Calculated properties

Formula	Symmetry	System	Functional	Remark	top zone-centre optical mode [cm⁻¹]
PbSi₅C₃Ge₃	Pm	-	PET-OMat-S (machine-learned potential)	without LO-TO splitting	801
Cs₂HgTe₂	Pbam	-	PET-MAD-S 1.6+D3(BJ) (machine-learned potential)	without LO-TO splitting	212
TaTiSi₂	Cmmm	-3% biaxial strain in the (001) plane, other dimensions held	PBEsol	without LO-TO splitting	414
Sr₃Hg₃As₂P	P6̄	-	PET-OMat-S (machine-learned potential)	without LO-TO splitting	158
Ag2Ge2O3	R-3m	at 6 GPa	PET-OMAD-S (machine-learned potential)	without LO-TO splitting	712
CaAg₄Cd₂Sn	R3̄m	-	PET-OMAD-S (machine-learned potential)	without LO-TO splitting	202
FeZnTe₂	R3m	-	MACE-MPA-0 (machine-learned potential)	not the ground state; without LO-TO splitting	200
K₂InAs	P6₃/mmc	-	PET-MAD-S 1.6 (machine-learned potential)	without LO-TO splitting	134
WSSe	-	sheet, +1% biaxial strain in its plane	PBEsol	without LO-TO splitting	415
L12 Pt3Sn	Pm-3m	-2.25% biaxial strain in the (110) plane, other dimensions held	PBEsol	without LO-TO splitting	200
GeSi₂O₆	C2	-	rigid-ion Morse (force field)	without LO-TO splitting	1048
InSc₂AlN₄	I4̄m2	-	MACE-MPA-0 (machine-learned potential)	without LO-TO splitting	568
BaSrTi2O6	P4mm	on the lattice of SrPbTi2O6	PBEsol	without LO-TO splitting	783
Ge₁₁C	Cm	-	PET-OMAD-S (machine-learned potential)	without LO-TO splitting	577
AlCl₃	C2/m	-2.25% biaxial strain in the (001) plane, other dimensions held	PBE+D3(BJ)	without LO-TO splitting	457
Pt₂Zn₃	P6₃/mmc	-	PET-OMat-S (machine-learned potential)	without LO-TO splitting	184